* L12 PtFe<sub>3</sub>, Mn<sub>Fe</sub>, Mn doping level: 4.17%: DFT (PBEsol) lattice constant a 3.675 Å, mean distance from the doped site to its 12 nearest neighbours 2.625 Å, change in volume per atom 0.596 %